At the r2SCAN+rVV10 level, the reaction AsCl3(g) → AsCl2* + Cl* (dissociative adsorption) at the two atoms of one dimer (bare Ge and bare Ge) on otherwise H-passivated Ge(001)-2×1 surface (2.56 nm² cell) (remark: this method missed its lab check on barriers; a barrierless path may exist) shows an energy barrier measured from the adsorbed state of 0.06 eV, a relative energy of the transition state (zero = separated reactants) of -0.59 eV, an activation energy for the back reaction of 1.91 eV and a maximum uphill energy along the reaction pathway, from any state to any later one of 0.06 eV.
At the rev-vdW-DF2//r2SCAN+rVV10 level, the reaction GeCl2(g) + H* → GeHCl2* (insertion in a surface bond) at a surface Si atom on Si(111) surface covered with adsorbed hydrogen (1.15 nm² cell) (remark: not checked against measurements) shows an energy barrier measured from the adsorbed state of 1.16 eV, a relative energy of the transition state (zero = separated reactants) of 0.76 eV, an activation energy for the back reaction of 1.43 eV and a maximum uphill energy along the reaction pathway, from any state to any later one of 1.16 eV.
At the rev-vdW-DF2//r2SCAN+rVV10 level, the etch step (*O)2SiF2 + HF(g) + H2O(g) → (*O)SiF3 + *OH + H2O(g) (HF breaking the Si-O back bond, with H2O as the proton's relay) on F-terminated α-quartz SiO2(0001) (9.7 F/nm²) (1.44 nm² cell) (remark: r2SCAN+rVV10 missed its lab check on barriers; a barrierless path may exist; the saddle may be that of another motion) shows an activation energy Ea with respect to the adsorbed reactant state of 0.77 eV, a transition state energy ETS referenced to the free reactants of 0.04 eV and a reverse barrier height measured from the adsorbed product state of 0.55 eV.
According to r2SCAN+rVV10, the reaction N-H* + SiH2Me2 → N-SiHMe2* + H2 (first ligand exchange) on β-Si3N4(0001) with 6.0 NH2 and 6.0 NH per nm² (1.50 nm² cell) (remark: this method missed its lab check on barriers) has a reaction barrier with respect to the adsorbed initial state of 1.54 eV, a transition state energy ETS referenced to the non-interacting reactants of 1.19 eV, an Ea,rev (from adsorbed products) of 1.94 eV and an overall Ea (max. rise from any state to a later state, incl. desorption) of 1.54 eV.